With r2SCAN, we obtain for tetragonal TaNb2Si2 [P4/mbm, #127] a volume per atom of 15.8 Å3/atom.